First-principles data

crystal, symmetry, case, method, cell volume per atom [Å^3/atom]
C14 zirconium dialuminide, -, -, BEEF-vdW, 18
In2ScYN4, C2/m, -1.2% biaxial strain in the (001) plane, r2SCAN+rVV10, 13
HfTiGe, P4/nmm, -, DFT-PBEsol, 18
Pt3AlTa, Cmcm, -, DFT-HSE06, 16
PdIrMg4Ge2, P-6m2, -, DFT-HSE06, 17
Ag2ZnSiTe4, I-4, -, DFT-PBEsol, 29
BaCa8P6, R-3, -, DFT-r2SCAN, 28
Bi2Sn2ZrTi, P4mm, -, DFT-HSE06, 24